DFT results

Q: What does DD-PBE0 on HSE06 geometries give for the Cd_Si defect in 4H-SiC (4H polytype, charge -1, spin 1/2, on the hexagonal site of Si, about C1 symmetry, nucleus: Si with 4 C at 1.84 to 1.89 Å, 1.84 Å from the atom with the most spin, mean of 2 alike) (remark: the isotropic part lacks core polarization)?
A: The isotropic ²⁹Si hyperfine coupling a is 20.0 MHz and the axial ²⁹Si hyperfine coupling b (A∥ = a + 2b) is -0.18 MHz.